First-principles data

HISS gives an O dangling bond (backed by one Si) near the interface of SiO2 on Si(110) (5.8 Å into the amorphous SiO2 from interface 1) (remark: one site in one model; one charge is only metastable; the same calculation in HSE06 missed its lab check) a thermodynamic transition level ε(0/-1) relative to the Si valence band maximum of -0.14 eV.
r²SCAN predicts that an O vacancy near the interface of HfO$_2$ on SiO$_2$ on Si(001) (0.1 Å into the amorphous HfO2 from interface 2, the first interface of SiO2 with HfO2, at a site bonded to 2 Hf + 1 Si) (remark: one site in one model; the glass itself may hold the carrier; a nearby site is lower; a lower state of another sort isn't counted; the defect moves or rebonds away from this site; includes a wider rearrangement of the stack; not converged with the cell's size; a lower structure may be missing; the same calculation in HSE06 missed its lab check) has a thermodynamic transition level ε(+2/0) relative to the Si valence band maximum of 0.62 eV.